Computed values

Compound  System  Functional  Remark  Result
methylated amorphous SiO2 (a model of SiOCH), with 2.8 Si-CH3 and 1.4 OH per nm²  bis(ethylcyclopentadienyl)ruthenium adsorbed on a full inhibitor layer of HCOOH (bound by HCOOH + OH* → CHO2* + H2O; 1.4 per nm²), less one molecule per cell,, 1.45 nm² cell  transition-state theory on optB88-vdW//r2SCAN+rVV10  not checked against measurements; one patch of a glass that a learned potential made; the slab may have a lower form; with estimated vibrations  Arrhenius activation energy of molecular desorption (250 °C) 0.76 eV; log10 of the rate constant of molecular desorption in s⁻¹ (150 °C) 9.1; log10 of the rate constant of molecular desorption in s⁻¹ (250 °C) 10.9; log10 of the rate constant of molecular desorption in s⁻¹ (350 °C) 12.0
clean W(110)  dicarbonyl(methylcyclopentadienyl)(nitrosyl)molybdenum adsorbed on a full inhibitor layer of butanethiol (bound by BuSH → C4H9* + S* + ½ H2; 2.7 per nm²), less one molecule per cell,, 1.48 nm² surface unit cell  transition-state theory on rev-vdW-DF2//r2SCAN+rVV10  not checked against measurements; with estimated vibrations  Arrhenius activation energy of molecular desorption (250 °C) 0.77 eV; log10 of the rate constant of molecular desorption in s⁻¹ (150 °C) 8.7; log10 of the rate constant of molecular desorption in s⁻¹ (250 °C) 10.5; log10 of the rate constant of molecular desorption in s⁻¹ (350 °C) 11.6
amorphous Si3N4 with 4.3 NH2 and 4.3 NH per nm²  dimethylbis(methylcyclopentadienyl)hafnium adsorbed on a full inhibitor layer of acetylacetone (enol) (bound by Hacac + NH2* → C5H7O2* + NH3; 3.4 per nm²), less one molecule per cell,, 1.16 nm² cell  transition-state theory on HSE06-D3(BJ)//r2SCAN+rVV10  not checked against measurements; one patch of a glass that a learned potential made; the slab has a lower form; with estimated vibrations  Arrhenius activation energy of molecular desorption (250 °C) 0.82 eV; log10 of the rate constant of molecular desorption in s⁻¹ (150 °C) 8.6; log10 of the rate constant of molecular desorption in s⁻¹ (250 °C) 10.5; log10 of the rate constant of molecular desorption in s⁻¹ (350 °C) 11.7
clean Ru(0001)  tetrakis(dimethylamido)titanium adsorbed on a full inhibitor layer of bis(dimethylamino)dimethylsilane (bound by SiMe2(NMe2)2 → SiC6H17N2* + ½ H2; 1.9 per nm²), less one molecule per cell,, 1.57 nm² surface unit cell  transition-state theory on rev-vdW-DF2//r2SCAN+rVV10  not checked against measurements; it binds more strongly between the inhibitors; rates may be too high at low temperature; with estimated vibrations  Arrhenius activation energy of molecular desorption (250 °C) 0.89 eV; log10 of the rate constant of molecular desorption in s⁻¹ (150 °C) 8.3; log10 of the rate constant of molecular desorption in s⁻¹ (250 °C) 10.3; log10 of the rate constant of molecular desorption in s⁻¹ (350 °C) 11.7
a-Al2O3 slab with 7.2 surface OH per nm²  MoCl5 adsorbed on a full inhibitor layer of butylsilane (bound by SiH3(nBu) + H* → SiC4H11* + H2; 2.7 per nm²), less one molecule per cell,, 1.11 nm² surface unit cell  transition-state theory on optB88-vdW//r2SCAN+rVV10  not checked against measurements; one patch of a glass that a learned potential made; the slab has a lower form; with estimated vibrations  Arrhenius activation energy of molecular desorption (400 °C) 1.29 eV; log10 of the rate constant of molecular desorption in s⁻¹ (250 °C) 5.8; log10 of the rate constant of molecular desorption in s⁻¹ (400 °C) 8.5; log10 of the rate constant of molecular desorption in s⁻¹ (550 °C) 10.3